Calculated properties

r2SCAN ΔSCF on r2SCAN+rVV10 geometries predicts that a C atom (in C12H15HfO; bonded to H, 2 C and Hf; one of 8 alike) of the adsorbed product of the step O-Hf(MeCp)2(OMe)* + H2O → O-Hf(MeCp)2(OH)* + MeOH (earlier: Hf(MeCp)2Me(OMe) binds at O-H and loses Me as CH4) on low-cristobalite SiO$_2$ (101) facet terminated by single silanols at 4.9/nm² (θ = 0.61 nm⁻²) (remark: not checked against measurements; the product may have lower forms) has a core-level C 1s binding-energy shift (relative to C bonded to H, 2 C and Hf in gaseous Hf(MeCp)2Me(OMe), 1.42, 1.42 and 2.50 Å from its heavy neighbours) of 0.47 eV, an initial-state part of the C 1s shift (relative to C bonded to H, 2 C and Hf in gaseous Hf(MeCp)2Me(OMe), 1.42, 1.42 and 2.50 Å from its heavy neighbours) of 0.98 eV and a final-state (screening) part of the C 1s shift (relative to C bonded to H, 2 C and Hf in gaseous Hf(MeCp)2Me(OMe), 1.42, 1.42 and 2.50 Å from its heavy neighbours) of -0.51 eV. PBEsol ΔSCF on r2SCAN+rVV10 geometries predicts that a C atom (bonded to 2 H, C and Ru, and to Hf of the surface) of intact adsorbed (2,4-dimethylpentadienyl)(ethylcyclopentadienyl)ruthenium on hydroxylated monoclinic HfO2(-111), with 2.3 terminal OH and 2.3 bridging OH per nm² (coverage 0.76 per nm²) (remark: not checked against measurements) has a core-level C 1s binding-energy shift (relative to C bonded to 2 H, C and Ru in gaseous Ru(EtCp)(dmpd)) of -0.21 eV. r2SCAN ΔSCF on r2SCAN+rVV10 geometries gives a C atom (bonded to 2 H, C and Al, and to Ru of the surface; one of 2 alike) of intact adsorbed AlEt3 on clean Ru(0001) (θ = 0.99 nm⁻²) (remark: not checked against measurements; partly dissociated, with a bond stretched by over 18%) a core-level C 1s binding-energy shift (relative to C bonded to 2 H, C and Al in gaseous AlEt3, after adding the adsorbate-free surface's work function) of -0.32 eV, an initial-state part of the C 1s shift (relative to C bonded to 2 H, C and Al in gaseous AlEt3, after adding the adsorbate-free surface's work function) of 2.52 eV and a final-state (screening) part of the C 1s shift (relative to C bonded to 2 H, C and Al in gaseous AlEt3, after adding the adsorbate-free surface's work function) of -2.84 eV. r2SCAN ΔSCF on r2SCAN+rVV10 geometries gives a C atom (in C3H8N; bonded to 2 H, N and C) of the adsorbed product of the step Hf(NEtMe)4 → Hf(NEtMe)3* + NEtMe* on Si(100)-p(2×2) (clean, buckled dimers) (θ = 0.85 nm⁻²) (remark: not checked against measurements; the product may have lower forms) a core-level C 1s binding-energy shift (relative to C bonded to 2 H, N and C in gaseous Hf(NEtMe)4) of -0.39 eV, an initial-state part of the C 1s shift (relative to C bonded to 2 H, N and C in gaseous Hf(NEtMe)4) of 1.23 eV and a final-state (screening) part of the C 1s shift (relative to C bonded to 2 H, N and C in gaseous Hf(NEtMe)4) of -1.62 eV. RPBE ΔSCF on r2SCAN+rVV10 geometries predicts that a C atom (bonded to H, N and 2 C; one of 2 alike) of intact adsorbed SiH3(NiPr2) on bare Cu(111) (coverage 1.14 per nm²) (remark: not checked against measurements; at best metastable, as a reacted form is lower; the hole is probably overscreened in this small cell) has a core-level C 1s binding-energy shift (relative to C bonded to H, N and 2 C in gaseous SiH3(NiPr2), after adding the adsorbate-free surface's work function) of -1.03 eV. RPBE ΔSCF on r2SCAN+rVV10 geometries gives a C atom (bonded to 3 H and Si; one of 3 alike) of intact adsorbed SiMe3(OMe) on bare Mo(110) (coverage 0.89 per nm²) (remark: not checked against measurements; the hole is probably overscreened in this small cell; a charge-transfer final state, so the main line may lie higher) a core-level C 1s binding-energy shift (relative to C bonded to 3 H and Si in gaseous SiMe3(OMe), after adding the adsorbate-free surface's work function) of 0.05 eV. r2SCAN ΔSCF on r2SCAN+rVV10 geometries predicts that a C atom (bonded to H, 2 C and Co; one of 5 alike) of intact adsorbed CoCp(CO)2 on clean (0001) face of Al$_2$O$_3$ in the alpha phase (θ = 0.73 nm⁻²) (remark: not checked against measurements) has a core-level C 1s binding-energy shift (relative to C bonded to H, 2 C and Co in gaseous CoCp(CO)2) of -0.12 eV, an initial-state part of the C 1s shift (relative to C bonded to H, 2 C and Co in gaseous CoCp(CO)2) of 0.71 eV and a final-state (screening) part of the C 1s shift (relative to C bonded to H, 2 C and Co in gaseous CoCp(CO)2) of -0.83 eV.